cleavage of the OsI–I bond in gas-phase OsI2; CCSD(T)//ωB97X-D3(BJ) (remark: not checked against measurements; includes a large, rough spin-orbit shift); bond dissociation energy D_0 3.00 eV
gas-phase dissociation BH2(NEt2) → BH2 + NEt2; ωB97M-V//ωB97X-D3(BJ) (remark: not checked against measurements); bond dissociation energy D_0 5.63 eV